| crystal | symmetry | system | theory | result |
|---|---|---|---|---|
| ScTi<sub>3</sub>Zn<sub>4</sub> | Im-3m | (310)-oriented surface | PBEsol | surface energy γ 2.0 J/m^2 |
| Ba4O3 | R-3m | - | optB86b-vdW | calculated band gap 0.0 eV |